[r²SCAN+rVV10] clean Si(001)-2×1, calculated in a cell of four dimers, reaction SiH2Cl2(g) → SiH2Cl* + Cl* (dissociative adsorption; the two halves go to facing atoms of two dimer rows) at whichever two nearby dimer atoms give the lowest path (bare Si and bare Si), 1.18 nm² cell (remark: this method missed its lab check on barriers; a spin crossing wasn't calculated; a state with two lone dangling bonds may have a lower, spin-polarized form; no saddle was found; the barrier from the intact adsorbed state is unknown): activation barrier relative to the start of the reaction pathway = 0.00 eV
[RPBE//r²SCAN+rVV10] otherwise H-terminated Si(001)-(2×1), reaction SiHCl3(g) → SiHCl2* + Cl* (dissociative adsorption) at neighbouring atoms of two dimers in one row (bare Ge and bare Ge), 2.36 nm² cell (remark: r2SCAN+rVV10 missed its lab check on barriers): surface reaction barrier from the adsorbed reactant, E_act = 0.28 eV, E_TS − E(separated reactants) = 0.53 eV, E_a,rev = 1.65 eV, overall reaction barrier, maximum energy rise from any state to a subsequent state = 0.53 eV
[HSE06-D3(BJ)//r²SCAN+rVV10] amorphous SiO2 with 4.1 OH per nm², etch step (*O)3SiF + HF(g) → (*O)2SiF2 + *OH (HF breaking the Si-O back bond, with a neighbouring group of the surface as the proton's relay), at a site where one Si atom starts bonded to F at 1.58, O at 1.60, O at 1.61, O at 1.63 Å, 1.45 nm² cell (remark: r2SCAN+rVV10 missed its lab check on barriers; one patch of a glass that a learned potential made; one site of one small amorphous model; the reference surface relaxed to a lower form; the surface is metastable, as it has a lower form): forward activation barrier starting from the adsorbed reactant = 0.97 eV, E_TS − E_separated reactants = 0.44 eV, reverse reaction barrier = 1.77 eV
[optB88-vdW//r²SCAN+rVV10] model native oxide of Cu: Cu2O(100), bridging OH coverage 5.6 per nm², reaction OH* + EtOH → OEt* + H2O (EtOH = ethanol), 1.43 nm² cell (remark: r2SCAN+rVV10 missed its lab check on barriers; a lower path may exist): E_TS − E_IS, with the adsorbed state as initial state (IS) = 0.74 eV, energy of the transition state with respect to the separated reactants = -0.02 eV
[ωB97M-V//r²SCAN+rVV10] β-Si3N4(0001) terminated with 6.0 NH2 and 6.0 NH groups per nm², reaction N-H* + N-SiHCl2* → (N)2SiHCl* + HCl (later ligand exchange; following N-H* + SiHCl3 → N-SiHCl2* + HCl; the grafted Si is bonded to one NH of the surface), 1.50 nm² cell (remark: r2SCAN+rVV10 missed its lab check on barriers; a higher saddle may lie on the way; the saddle covers only a later part of the step): activation barrier = 1.48 eV, reverse barrier from the adsorbed products = 0.38 eV, E_a,overall incl. desorption (largest energy increase from any state to a later one) = 1.86 eV
[r²SCAN+rVV10] clean TiN(100) surface, reaction SiPh(OMe)3 → SiPh(OMe)2* + OMe* (SiPh(OMe)3 = trimethoxy(phenyl)silane), 1.16 nm² cell (remark: this method missed its lab check on barriers; crowded by its periodic images): E_TS − E_IS, with the adsorbed state as initial state (IS) = 1.14 eV, energy of the transition state with respect to the separated reactants = -1.35 eV